DFT results

crystal  space group  case  method  remark  result
K2V3O8 fresnoite  -  -  r2SCAN+U  -  density 2.87 g/cm³; energy above competing phases -16 meV/atom
CoTe2  Pbcn  -  r²SCAN  -  shear modulus 47 GPa; Young's modulus 117 GPa
SrV2O5  Pmmn  -  HSE06 (on a learned potential's structures, which DFT didn't relax again where its forces were small, with any size correction from that potential's own relaxations, and in HSE06's lattice)  here with no correction for the supercell's size  migration barrier for interstitial H along the easiest path, by HSE06 0.31 eV
V5Se8  P-1  (1-10) face  GGA-PBEsol  -  work function 4.99 eV
LaPdPt2  R-3m  -  GGA-PBEsol  -  density 14.06 g/cm³; energy above competing phases 6 meV/atom; states at Fermi level 0.76 per eV per atom
HfCoGa5  P4/mmm  -  r²SCAN  -  net magnetic moment 0.00 μB/atom
Zr4C2PCl2  P63/mmc  (0001) face  r²SCAN  -  work function 4.38 eV
Rb6Sn2O3Br4  P-3m1  -  r2SCAN+rVV10  -  shear modulus 15 GPa; Young's modulus 37 GPa
K2VSbSe2S3  P21/m  -  r2SCAN+rVV10  -  shear modulus 7 GPa; Young's modulus 19 GPa
CsMgSiTe3  Pbcn  (001) face  HSE06, as a correction to r2SCAN+rVV10  edges about 2.3 eV deeper on a face of like energy  ionisation energy by HSE06 3.57 eV; electron affinity by HSE06 at the most stable face 0.85 eV
B17N15  R3m  (11-23) face  r²SCAN  -  surface energy 1.85 J/m2
Cd10P2O4S9F4  P1  -  r2SCAN+rVV10  -  bulk modulus 52 GPa